DFT results

DFT-HSE06 run on delafossite AgRhO2 in R-3m, rhombohedral, O 1s core level finished: binding energy with respect to the top of the valence band = 528.28 eV
DFT-r2SCAN run on Ba3(PSe4)(PO4) in P-1, triclinic, calculated at 300 K finished: κ_L along a = 0.42 W/m-K, κ_L,b = 0.51 W/m-K, lattice thermal conductivity along the c axis = 0.34 W/m-K